- monoclinic Al2S3 (dialuminum trisulfide) (Cc, #9): DFT (r2SCAN) bulk modulus 36 GPa
- rhombohedral Nd3BiO6 (R-3, #148): DFT (r2SCAN) volume 17 Å³ per atom
- tetragonal AgHg2GaSe4 (I-4, #82): r2SCAN+rVV10 formation energy -0.4 eV per atom
- Fe2CoSn3 (Cmmm), (001) surface: DFT (r2SCAN) work function 4.6 eV
- orthorhombic RaTm2O4 (Cmcm, #63): DFT (r2SCAN) (remark: 4f moments left out) net magnetic moment 0.0 μB per atom
- Na2ZnS2 (Ibam): r2SCAN+rVV10 density 2.86 g/cm³, energy above competing phases 15 meV/atom, cohesive energy 3.19 eV/atom
- rhombohedral La(HCO2)3 (lanthanum(III) formate) (R3m, #160): r2SCAN+rVV10 volume 11 Å³ per atom
- cubic Pb2Lu2O7 (Fd-3m, #227), vacant O site (Vac_O): the study of a defect (r2SCAN, against HSE06's band edges) defect's formation energy in mid-gap, under the growth that favours it 0.42 eV
- half-Heusler MgCuSb: DFT (r2SCAN) bulk modulus 75 GPa
- monoclinic Dy2Ta3Ge4 (P21/c, #14), (100) surface plane: DFT (r2SCAN) surface energy 1.5 J/m²
- Rh3CuZn4 (I4/mmm): DFT (r2SCAN) volume 13 Å³ per atom
- Cs2Zn3Te4 (Ibam): DFT (r2SCAN) calculated band gap 2.1 eV
- hexagonal Ir6Sn5B2 (P-62m, #189): DFT (r2SCAN) net magnetic moment 0.0 μB per atom
- cubic AgIn5S8 (F-43m, #216): hybrid DFT (HSE06) calculated least direct gap 1.01 eV
- W24Mo7Si (Fm-3m), (110) surface: DFT (r2SCAN) surface energy 3.3 J/m²
- cubic NaNdPt4 (F-43m, #216): r2SCAN+rVV10 shear modulus 72 GPa, Young's modulus 189 GPa
- monoclinic Cu2ZnSiTe2S2 (C2, #5), vacant S site (Vac_S): the study of a defect (r2SCAN, against HSE06's band edges) defect's formation energy in mid-gap, under the growth that favours it 1.83 eV
- Mn5Fe (Cmmm): DFT (r2SCAN) shear modulus 57 GPa, Young's modulus 139 GPa
- Ca11Zn(O2)6F12 (P1): DFT (r2SCAN) density 3.32 g/cm³, energy above competing phases 60 meV/atom, cohesive energy 4.97 eV/atom
- CdBeSe2 (I-42d): hybrid DFT (HSE06) calculated least direct gap 2.81 eV, calculated band gap with spin-orbit coupling 2.70 eV
- monoclinic PbDy2Te4 (P2/m, #10): r2SCAN+rVV10 shear modulus 24 GPa, Young's modulus 60 GPa
- ScRh3Ge2 (P63/mmc): DFT (r2SCAN) bulk modulus 178 GPa
- tetragonal ordered Sn0.0625Si0.9375S2 (I-4, #82): B3LYP net magnetic moment 0.0 μB per atom
- orthorhombic TaNi2TeSe (Pnma, #62), (001) surface plane, no spin: r2SCAN+rVV10 work function 4.7 eV